First-principles data

Sr2Pt in R-3m, (0001) surface by r2SCAN+rVV10 => electron work function 2.8 eV
Pd$_{4}$B (palladium boride) in #15, (010) face by r²SCAN => electron work function 4.4 eV
CaAgZn intermetallic in #12, (31$\bar{2}$) face by r²SCAN => electron work function 3.3 eV
Ta$_{2}$Cr$_{2}$C$_{3}$ (tantalum chromium carbide) in #166, (0001) face by r²SCAN => electron work function 4.1 eV
NaPt$_{4}$Ga$_{2}$ intermetallic in #136, (310) face by r²SCAN => electron work function 4.3 eV
antiperovskite InNSc$_{3}$ in #221, (111) face by r²SCAN => electron work function 4.2 eV
ThTaC2 in R-3m, (10-14) surface by r²SCAN => electron work function 2.7 eV
Ta$_{7}$Nb$_{8}$IrC$_{16}$ (tantalum niobium iridium carbide) in #2, (132) face by r²SCAN => electron work function 3.8 eV